Calculated properties

According to DD-RSH-CAM, interstitial Au in cubic La2O3 (Ia-3) (remark: this charge state isn't settled) has a nearest-neighbour distance d$_{NN}$ of Au (neighbour: O), charge +5 of 2.00 angstrom, a nearest-neighbour distance d$_{NN}$ of Au (neighbour: O), charge +4 of 2.00 angstrom, a nearest-neighbour distance d$_{NN}$ of Au (neighbour: O), charge +3 of 2.01 angstrom, a nearest-neighbour distance d$_{NN}$ of Au (neighbour: O), charge +1 of 1.98 angstrom, a nearest-neighbour distance d$_{NN}$ of Au (neighbour: O), charge -2 of 2.52 angstrom and a nearest-neighbour distance d$_{NN}$ of Au (neighbour: O), charge -3 of 2.52 angstrom.
According to r2SCAN, the point defect Au$_{Zr}$ in rhombohedral lead zirconate titanate 50/50 (R3m) has a nearest-neighbour distance d$_{NN}$ of Au (neighbour: O), charge +1 of 1.98 angstrom, a gold displacement from the lattice site in the +1 charge state of 0.24 angstrom, a nearest-neighbour distance d$_{NN}$ of Au (neighbour: O), charge -2 of 1.97 angstrom, a gold displacement from the lattice site in the -2 charge state of 1.03 angstrom, a nearest-neighbour distance d$_{NN}$ of Au (neighbour: O), charge -3 of 1.97 angstrom and a gold displacement from the lattice site in the -3 charge state of 1.13 angstrom.
According to r2SCAN, interstitial Au in Aurivillius-phase SrBi2Ta2O9 (Cmc21) has a nearest-neighbour distance d$_{NN}$ of Au (neighbour: O), charge +5 of 1.99 angstrom, a nearest-neighbour distance d$_{NN}$ of Au (neighbour: O), charge +3 of 1.99 angstrom, a nearest-neighbour distance d$_{NN}$ of Au (neighbour: O), charge +1 of 2.00 angstrom and a nearest-neighbour distance d$_{NN}$ of Au (neighbour: O), charge -1 of 2.57 angstrom.